Computed values

AuSbS2 (Pnma), at 3 GPa
functional: GW (G0W0@PBEsol)
E_onset (α = 10 μm⁻¹): 1.851 eV
reflectance (589 nm): 45.90 %
n(589 nm): 4.894
k at 589 nm: 1.203
n(193 nm): 1.831
k at 193 nm: 1.993

TlK2CsCl4 (P2/m)
functional: r²SCAN
E_onset (α = 10 μm⁻¹): 4.907 eV
reflectance (589 nm): 7.274 %
n(589 nm): 1.739
k at 589 nm: 0.000
n(193 nm): 1.519
k at 193 nm: 0.864

Tl2PtF6 (P-3m1), -3% uniaxial strain along [1-100]
functional: r2SCANh
E_onset (α = 10 μm⁻¹): 3.714 eV
reflectance (589 nm): 10.33 %
n(589 nm): 1.947
k at 589 nm: 0.000
n(193 nm): 2.556
k at 193 nm: 0.313

Pb2CaO5 (P-1)
functional: r2SCAN0
E_onset (α = 10 μm⁻¹): 3.160 eV
reflectance (589 nm): 15.06 %
n(589 nm): 2.268
k at 589 nm: 0.000
n(193 nm): 1.937
k at 193 nm: 0.836

SnS2O6 (P-3m1)
functional: r2SCAN+D3(BJ)
E_onset (α = 10 μm⁻¹): 3.683 eV
reflectance (589 nm): 9.014 %
n(589 nm): 1.858
k at 589 nm: 0.000
n(193 nm): 1.857
k at 193 nm: 0.251

AlHg2CuTe4 (Pmn21)
functional: PBEsol0
remark: doubtful: the k-mesh, or the interpolation on it, may be too coarse
E_onset (α = 10 μm⁻¹): 2.337 eV

InB3N2P2 (Pmm2), +3% biaxial strain in the (010) plane
functional: r2SCAN+rVV10
E_onset (α = 10 μm⁻¹): 1.059 eV
reflectance (589 nm): 33.10 %
n(589 nm): 3.009
k at 589 nm: 1.385
n(193 nm): 2.706
k at 193 nm: 0.697

BiSeBr (P21/m)
functional: r2SCAN+D4
E_onset (α = 10 μm⁻¹): 2.709 eV
reflectance (589 nm): 29.62 %
n(589 nm): 3.385
k at 589 nm: 0.098
n(193 nm): 0.530
k at 193 nm: 1.659

SnHgCu2S4 (I-42m), at 6 GPa
functional: HSE
E_onset (α = 10 μm⁻¹): 2.030 eV
reflectance (589 nm): 27.66 %
n(589 nm): 3.128
k at 589 nm: 0.503
n(193 nm): 2.399
k at 193 nm: 1.719

InKFr2Cl6 (Fm-3m)
functional: TPSSh
E_onset (α = 10 μm⁻¹): 5.611 eV
reflectance (589 nm): 6.664 %
n(589 nm): 1.696
k at 589 nm: 0.000
n(193 nm): 1.904
k at 193 nm: 0.007

4H-ZnS (P63mc)
functional: mBJ
E_onset (α = 10 μm⁻¹): 4.979 eV
reflectance (589 nm): 14.23 %
n(589 nm): 2.211
k at 589 nm: 0.000
n(193 nm): 2.994
k at 193 nm: 1.135
experiment: ZnS (phase not stated): refractive index 2.37 (bulk value)

CdHg3Zn3Se7 (R3m)
functional: HSE
E_onset (α = 10 μm⁻¹): 2.345 eV
reflectance (589 nm): 24.15 %
n(589 nm): 2.871
k at 589 nm: 0.395
n(193 nm): 2.266
k at 193 nm: 2.099

ZrPbO3 (Amm2)
functional: TASK
E_onset (α = 10 μm⁻¹): 5.299 eV
reflectance (589 nm): 14.19 %
n(589 nm): 2.209
k at 589 nm: 0.000
n(193 nm): 3.096
k at 193 nm: 1.224
experiment: ZrPbO3 (Pbam): refractive index 2.18 (at 589 nm, middle principal value)

ordered BaMgSi0.5Ge0.5 (Pmc21)
functional: HSE
E_onset (α = 10 μm⁻¹): 1.252 eV
reflectance (589 nm): 48.01 %
n(589 nm): 4.042
k at 589 nm: 2.383
n(193 nm): 0.738
k at 193 nm: 1.809

ZrSr2O2Se2 (I4/mmm), on the lattice of Sr2ZrO2S2
functional: HSE
E_onset (α = 10 μm⁻¹): 3.478 eV
reflectance (589 nm): 17.70 %
n(589 nm): 2.452
k at 589 nm: 0.000
n(193 nm): 2.870
k at 193 nm: 0.986

HfCdN2 (I41/amd)
functional: r²SCAN
E_onset (α = 10 μm⁻¹): 3.122 eV
reflectance (589 nm): 28.06 %
n(589 nm): 3.252
k at 589 nm: 0.043
n(193 nm): 2.211
k at 193 nm: 1.396

Pb4GeS5 (I4), -2.4% biaxial strain in the (001) plane
functional: HSE
E_onset (α = 10 μm⁻¹): 1.783 eV
reflectance (589 nm): 42.50 %
n(589 nm): 4.577
k at 589 nm: 0.860
n(193 nm): 1.079
k at 193 nm: 1.967

Ca2TeSe2 (I4/mmm)
functional: HSE
E_onset (α = 10 μm⁻¹): 2.419 eV
reflectance (589 nm): 27.14 %
n(589 nm): 3.168
k at 589 nm: 0.143
n(193 nm): 1.935
k at 193 nm: 1.581

tetragonal perovskite SnSrO3, at 6 GPa
functional: r2SCAN0
E_onset (α = 10 μm⁻¹): 6.162 eV
reflectance (589 nm): 8.428 %
n(589 nm): 1.818
k at 589 nm: 0.000
n(193 nm): 2.096
k at 193 nm: 0.196

YbLaH2O4 (Pm), -2.4% biaxial strain in the (100) plane
functional: RS-DDH
E_onset (α = 10 μm⁻¹): 7.198 eV
reflectance (589 nm): 8.509 %
n(589 nm): 1.824
k at 589 nm: 0.000
n(193 nm): 2.120
k at 193 nm: 0.004

In2Ga2Al3As7 (R3m), on the lattice of In2Ga2Al3P7
functional: HSE
E_onset (α = 10 μm⁻¹): 3.038 eV
reflectance (589 nm): 29.66 %
n(589 nm): 3.389
k at 589 nm: 0.082
n(193 nm): 2.026
k at 193 nm: 3.097

Bi2LaO4Cl (P4/mmm), +1% biaxial strain in the (001) plane
functional: r²SCAN
E_onset (α = 10 μm⁻¹): 3.722 eV
reflectance (589 nm): 18.02 %
n(589 nm): 2.474
k at 589 nm: 0.050
n(193 nm): 2.443
k at 193 nm: 1.839

ordered Hf0.25Zr0.75S1.5Se0.5 (P3m1)
functional: r2SCAN0
E_onset (α = 10 μm⁻¹): 3.013 eV
reflectance (589 nm): 24.11 %
n(589 nm): 2.930
k at 589 nm: 0.000
n(193 nm): 2.775
k at 193 nm: 1.305

cubic perovskite TiBaO3
functional: HSE
E_onset (α = 10 μm⁻¹): 3.932 eV
reflectance (589 nm): 15.64 %
n(589 nm): 2.308
k at 589 nm: 0.000
n(193 nm): 1.591
k at 193 nm: 1.374
experiment: refractive index 2.4 (cubic perovskite, single crystal)